| crystal | symmetry | functional | remark | result |
|---|---|---|---|---|
| SnNi7O12 | R-3, no. 148 | PBE+U | - | ΔE_f -1.05 eV per atom |
| PbHfSrBaO6 | Pmm2, no. 25 | MACE-MPA-0 (machine-learned potential) | without LO-TO splitting | ω_max(Γ) 702 cm^-1 |